Computed values

r2SCAN+U predicts that Y2CuS2O14Te2 (P-1) has a largest atom-resolved magnetic moment of 0.72 Bohr magnetons, a J_s of 0.00 T and an energetic preference for ferromagnetism over the lowest-lying alternative ordering of -2 meV per magnetic atom.

r2SCAN+U gives VCr2BaO6 (Cmcm) a largest atom-resolved magnetic moment of 2.40 Bohr magnetons, a J_s of 0.00 T and an energetic preference for ferromagnetism over the lowest-lying alternative ordering of -22 meV per magnetic atom.

HSE06+D3 gives CdI2-type VCl2 a largest atom-resolved magnetic moment of 2.46 Bohr magnetons, a J_s of 0.00 T and an energetic preference for ferromagnetism over the lowest-lying alternative ordering of -45 meV per magnetic atom.

r2SCAN+U predicts that CrCaP2O7 (P-1) has a largest atom-resolved magnetic moment of 3.11 Bohr magnetons, a J_s of 0.00 T and an energetic preference for ferromagnetism over the lowest-lying alternative ordering of -9 meV per magnetic atom.